First-principles data

fcc Rh symmetric tilt Σ5 (310)/[001] GB with Pt solute, one solute atom per 0.91 nm² by r²SCAN (remark: not checked against measurements) → free-surface segregation energy from a substitutional site in bulk Rh (negative if bound) (solute left where the cleavage finds it) -0.33 eV
Mg impurity at the coincidence-matched Rh(111)/Ta(110) (bcc) heterointerface, one solute atom per 0.75 nm², matched at 6:5 surface cells, rotated by 19.5°, Ta strained by -0.4% and -2.4% by r²SCAN (remark: not checked against measurements; an idealized interface, with no sites tried inside the Ta; the host has moments that may be an artifact; the conductor would break within itself first) → free-surface segregation energy from a substitutional site in bulk Rh (negative if bound) (solute on the Rh fracture surface) -0.65 eV
Nb at the coincidence interface of Rh(111) with β-Si3N4(0001), one solute atom per 1.56 nm², matched at 25:3 surface cells, rotated by 30°, Si3N4 strained by 2% and 2% by r²SCAN (remark: not checked against measurements; an idealized interface, with no sites tried inside the Si3N4; the host has moments that may be an artifact; the fracture surfaces are metastable) → free-surface segregation energy from a substitutional site in bulk Rh (negative if bound) (solute on the Rh fracture surface) -0.46 eV